Calculated properties

(100) face of Cu2O with 5.6 bridging OH groups per square nanometer, as a model of natively oxidized copper, against amorphous SiO2 with 4.1 OH groups per square nanometer, initial uptake of tricarbonyl(trimethylenemethane)ruthenium after the inhibitor trimethoxy(propyl)silane (100 Pa; a layer with a one-molecule gap in each cell wherever it stays), precursor partial pressure 10 Pa by transition-state theory on optB88-vdW//r²SCAN+rVV10 (no better than guessing on published processes) (remark: r2SCAN+rVV10 missed its lab check on sticking probabilities; first steps on ideal surfaces, not a film's selectivity; one patch of a glass that a learned potential made; the limits are for a further step that takes 1 s or no time; the reference surface relaxed to a lower form; the slab has a lower form; this approach missed its lab check on selectivity; uptake on oxidised Cu may be too low) -> lower limit of log10 of the uptake rate on oxidised Cu over that on SiO2 (150 °C) -8.4, lower limit of log10 of the uptake rate on oxidised Cu over that on SiO2 (250 °C) -2.9, lower limit of log10 of the uptake rate on oxidised Cu over that on SiO2 (350 °C) -2.4, upper limit of log10 of the uptake rate on oxidised Cu over that on SiO2 (150 °C) -2.8, upper limit of log10 of the uptake rate on oxidised Cu over that on SiO2 (250 °C) 6.6, upper limit of log10 of the uptake rate on oxidised Cu over that on SiO2 (350 °C) 5.7